{"formula": "BaPtSb", "sg": "P-6m2", "xc": "DFT-r2SCAN", "atomic volume [A^3/atom]": 29.8}
{"formula": "In3P2As", "sg": "P3m1", "xc": "DFT-HSE06", "theoretical widest DOS gap near the Fermi level E_F [eV]": 0.972, "theoretical electronic gap between occupied and empty levels [eV]": 0.972}
{"formula": "Lu2TaNbO8", "sg": "P2", "xc": "TPSS", "conduction-band effective mass [m₀]": 4.23}
{"formula": "HfSn2TeSe5", "case": "2D form", "xc": "DFT-PBEsol", "remark": "doubtful", "work function φ [eV]": 5.54}
{"formula": "In2ScGaAl2N6", "sg": "Cm", "xc": "PET-OMat-S+D3(BJ) (machine-learned potential)", "formation energy per atom [eV per atom]": -0.87}
{"formula": "rocksalt scandium nitride(110) slab", "case": "6.3 Å film", "xc": "RPBE", "EA [eV]": 1.97}
{"formula": "In2AlSb3", "sg": "P3m1", "case": "Pb substituting for Al, 1 in 4", "xc": "DFT-PBE", "ΔE_sub [eV]": 0.69}
{"formula": "NbVO5(010) slab", "sg": "Cm", "case": "9.3 Å film", "xc": "DFT-PBEsol", "EA [eV]": 5.09}
{"formula": "hafnium carbide(11-20) slab", "sg": "P63mc", "case": "9.5 Å film", "xc": "DFT-PBEsol", "surface energy per unit area [J/m2]": 2.14, "lab value": "HfC (phase not stated): mean surface energy = 1.825 J/m² (1773 K, multiphase equilibrium)"}
{"formula": "HfPtSi", "sg": "Pnma", "case": "(010) surface, 7.7 Å film", "xc": "DFT-PBEsol", "⟨d_NN⟩ [Å]": 2.505, "film thickness measured between the outermost atomic centers [Å]": 6.216, "shortest interatomic distance [Å]": 2.358}
{"formula": "MgMnMo2N4(11-20) slab", "sg": "P-3m1", "case": "4.3 Å film", "xc": "DFT-r2SCAN", "remark": "doubtful: it includes the strain energy of another functional's geometry", "surface energy per unit area [J/m2]": 2.93}
{"formula": "BaGe3", "sg": "R-3m", "xc": "DFT (LDA)", "remark": "doubtful: it includes the strain energy of another functional's geometry", "formation energy per atom [eV per atom]": -0.33}
{"formula": "Ga2NAs", "sg": "P3m1", "case": "Ga_As[0] defect, 36-atom cell", "xc": "DFT-PBE", "average DOS within approximately ±0.4 eV of the Fermi level [states/eV per atom]": 0.129}
{"formula": "W2MoSi6(001) slab", "sg": "C222", "case": "19.8 Å film", "xc": "DFT-PBE", "work function φ [eV]": 4.43}
{"formula": "NiAgAl2(010) slab", "sg": "C2/m", "case": "5.7 Å film", "xc": "DFT-PBE", "average DOS within approximately ±0.2 eV of the Fermi level [states/eV per atom]": 0.560}
{"formula": "PtPdSe2S2", "sg": "P21/c", "xc": "HSE06@PBE", "theoretical direct band gap [eV]": 1.511}